First-principles data

With r2SCAN and r2SCAN+rVV10, we obtain for Sn2Sb2Te5 (space group P-3m1) a low-frequency dielectric constant of 432.0.
Calculations on BaRhTeO6 (space group P312) with r2SCAN and HSE06 yield a low-frequency dielectric constant of 10.5.
Calculations on Ga3AlP4 (space group I-42m) with r²SCAN yield a low-frequency dielectric constant of 10.9.
With r2SCAN+U and HSE06, we obtain for Sr3Fe2WO9 (space group C2/m) a low-frequency dielectric constant of 37.9.
Calculations on Ca2MgMnSe4 (space group P2/m) with r2SCAN and PBEsol+U yield a low-frequency dielectric constant of 16.0.
With r²SCAN, we obtain for KSc2F7 (space group Cmmm) a low-frequency dielectric constant of 9.1.
With r2SCAN+U and HSE06, we obtain for CrOF3 (chromium oxytrifluoride) (space group P4_1) a low-frequency dielectric constant of 6.3.
Calculations on BaTi(AsO4)2 (space group C2/m) with r²SCAN yield a low-frequency dielectric constant of 16.7.
Calculations on Dy2O2(SO4) (dysprosium oxysulfate) (space group C2/c) with r²SCAN yield a low-frequency dielectric constant of 12.8.
Calculations on Y2Se3 (diyttrium triselenide) (space group Fddd) with r2SCAN and r2SCAN+rVV10 yield a low-frequency dielectric constant of 14.7.
With r2SCAN and r2SCAN+rVV10, we obtain for BaAg2S2 (space group I4_1/amd) a low-frequency dielectric constant of 12.2.
Calculations on Ba3TaAs3O (space group Pnma) with r2SCAN and r2SCAN+rVV10 yield a low-frequency dielectric constant of 13.3.